Q: What does DFT-r2SCAN give for oxygen-site bromine (Br_O) in monoclinic hafnium dioxide (on O bonded to 3 Hf at 2.08 Å on average, magnetization 1 μB per cell at charge 0 and 0 μB per cell at charge -1) (remark: one charge would lose its carrier to a band; the host also self-traps holes; such energies were too low in their lab check)?
A: The E_em for hole capture at q = -1 (vertical, if radiative) is 4.09 eV.